Computed values

With LMBJ, we obtain for Cl4 Cu1 Ga1 [I-4, tetragonal] (+2% biaxial strain in the (001) plane) a calculated band-gap energy of 2.7 eV.
With GGA-PBEsol, we obtain for Al1 I6 In1 Na4 [C2/m, monoclinic] (remark: doubtful: it relaxed to a cell whose proportions differ from the given one's by over 8%) a m_h* (harmonic average over directions) of 0.454 m0, an arithmetic mean of the Voigt and Reuss shear moduli of 7.86 GPa, an E_Hill of 20.51 GPa, a highest zone-center phonon frequency of the computed cell of 164.2 cm^-1, a mixing energy relative to Na2AlI3 and Na2InI3 in the Immm structure of 0.480 meV/atom and a Poisson's ratio (Hill) of 0.305.
Calculations on In6 P1 Sb5 [C222, orthorhombic] (+4.5% shear strain between [100] and [010]) with r²SCAN (remark: without LO-TO splitting) yield a highest Γ-point phonon frequency of 289 cm^-1.
With LDA, we obtain for α-elemental tin [Fd-3m, cubic] a D(E) averaged from about 0.2 eV below to about 0.2 eV above E_F of 0.064 states/eV per atom.
With r²SCAN+rVV10, we obtain for Hf1 S4 Ti1 [P-3m1, trigonal] (+3.6% biaxial strain in the (0001) plane, other dimensions held) a ΔE vs. the undeformed cell of 28.11 meV/atom and an average in-plane stress (tensile positive) of 5.736 GPa.
Calculations on Bi1 Br6 Rb1 Sr1 [P312, trigonal] with GGA-PBEsol yield a lowest zone-centre optic mode frequency (negative when imaginary) of 11.65 cm^-1, a ⟨ε_∞⟩ of 3.229, a static refractive index n(0) averaged over directions of 1.797 and a Δn (n_e − n_o) of -0.098.
With revTPSS, we obtain for S3 Sn2 Sr1 [C2/m, monoclinic] a calculated band-gap energy of 0.7 eV.
Calculations on omega-tungsten diboride with HISS yield a lowest zone-centre optic mode frequency (negative when imaginary) of 97.82 cm^-1.